Compound	Symmetry	Case	Functional	Remark	Result	experiment
tetragonal SnNa2BrI3	I4mm	-	HSE	-	calculated band gap 1.33 eV	-
monoclinic PdRu2CoGe4	Pm	-	GGA-PBEsol	-	density 9.519 g/cm³; mean distance to the nearest neighbour 2.419 Å; lattice constant a 5.733 Å; lattice constant b 3.117 Å; lattice constant c 6.424 Å; β of the conventional cell 90.30 °	-
montroydite (HgO)	Pnma	-2.4% biaxial strain in the (010) plane	ωB97X	-	calculated band gap 7.40 eV	unstrained HgO (montroydite, Pnma): band gap 1.9 eV
trigonal Au7PdCu	P-31m	-	r²SCAN	-	formation energy -0.03 eV/atom	-
α-PbO	-	-	HSE	-	electron effective mass 0.32 m_e	-
Sc2MnAgC	P4/mmm	-	DFT-LDA	not the ground state	density of states within about 0.2 eV of the Fermi level 0.826 states/eV per atom; largest spin moment on one atom 0.000 μB; spin polarisation near the Fermi level -37.33 %	-
orthorhombic VNaF3	Imma	-	r²SCAN	-	magnetic moment 0.60 μB/atom	-
monoclinic SnHf2Se6	C2/m	+1.8% shear strain between [010] and [100]	r2SCAN+rVV10	-	mean distance to the nearest neighbour 2.653 Å; shortest distance from Hf to its first shell of neighbours 2.636 Å; longest distance from Hf to its first shell of neighbours 2.736 Å	-
Rb2TiBr4I2	C2/m	-	HSE	-	formation energy -1.56 eV/atom	-
trigonal Pb2SrBa3O6	P-3m1	-	r2SCAN+rVV10	-	formation energy -2.38 eV/atom	-
tetragonal AuRuMn2Sb2	P-4m2	-	MACE-MPA-0 (machine-learned potential)	-	shear modulus (Hill average) 24.14 GPa; Young's modulus (Hill average) 66.24 GPa; elastic constant C11 123.2 GPa; elastic constant C12 66.17 GPa; elastic constant C13 73.36 GPa; elastic constant C33 105.0 GPa	-
W5Ge	Cmmm	-	BEEF-vdW	-	formation energy 0.22 eV/atom	-
CaIrPb2	Cmcm	-1% biaxial strain in the (001) plane	PET-OMAD-S (machine-learned potential)	-	volume 23.6 Å³/atom	-
Sr3NiO4	Pm-3m	on the lattice of Sr3PbO4	PBEsol+SOC	-	magnetic moment 0.25 μB/atom	-
orthorhombic Al3Ni2CoZr2Hf	Amm2	-2% biaxial strain in the (001) plane	PBEsol+DMFT	-	largest lasting moment of a d shell in the paramagnet 0.151 μB; largest instantaneous moment of a d shell 1.353 μB; mass enhancement of the quasiparticles 1.126	-
orthorhombic SnCa2Ba	Cmcm	-	AM05	-	bulk modulus 25 GPa	-
cubic NbRb2Br6	Fm-3m	-	DFT-LDA	-	density of states within about 0.2 eV of the Fermi level 1.046 states/eV per atom	-
monoclinic CuAsSe4	C2/c	-	PBEsol+DMFT	-	calculated band gap 0.00 eV	-
A15 V3Ge	Pm-3n	-	DFT-LDA	without LO-TO splitting	highest zone-center phonon 284 cm-1	-
monoclinic MgSbTe2I	C2/m	-	r²SCAN	-	formation energy -0.66 eV/atom	-
tetragonal TiSiC2	P-4m2	-	HSE	without LO-TO splitting	highest zone-center phonon 793 cm-1	-
tetragonal NiPtFe6	P4/mmm	P4/mmm order with 67% unlike pairs	AM05	-	density of states within about 0.4 eV of the Fermi level 0.997 states/eV per atom; spin polarisation near the Fermi level -50.38 %; largest spin moment on one atom 2.696 μB	-
trigonal CoTeBr	P3m1	on the lattice of RhTeBr	rev-vdW-DF2	-	elastic constant C33 13.51 GPa; elastic constant C44 7.10 GPa; Poisson's ratio (Hill average) 0.208	-
monoclinic MoScCa2O6	C2/m	-	MACE-MPA-0 (machine-learned potential)	-	bulk modulus 148 GPa	-
monoclinic C12H16CdN2S8	C2/m	+1.6% biaxial strain in the (010) plane, other dimensions held	rVV10	-	calculated band gap 1.28 eV	-
monoclinic Al6NbTi	C2/m	-	WC	doubtful: it includes the strain energy of another functional's geometry	formation energy -0.42 eV/atom	-
orthorhombic V6ZrHfGe4	Amm2	-	MS-B86bl	doubtful: it includes the strain energy of another functional's geometry	formation energy -0.52 eV/atom	-
monoclinic ordered Ta1.5Nb0.5O5	Cm	-1.6% biaxial strain in the (001) plane	r²SCAN	doubtful	hole mass (harmonic mean over directions) 2.105 m_e	-
Na2MnF6	P-31m	spins alternating (10-10) planes	r²SCAN	-	volume 12.2 Å³/atom	-
rhombohedral MnCr3Se8	R-3m	-1.5% biaxial strain in the (0001) plane	rev-vdW-DF2	-	density of states within about 0.4 eV of the Fermi level 0.583 states/eV per atom; spin polarisation near the Fermi level 61.49 %; largest spin moment on one atom 2.914 μB; energy relative to the unstrained cell 2.859 meV/atom; mean in-plane stress, positive in tension -1.457 GPa	-
cubic In7Te	Fm-3m	+0.8% uniaxial strain along [111]	HSE	doubtful	density of states within about 0.2 eV of the Fermi level 0.393 states/eV per atom	-
scheelite-type VYO4	-	-1.2% biaxial strain in the (100) plane	OFR2	doubtful	hole mass (harmonic mean over directions) 2.153 m_e	-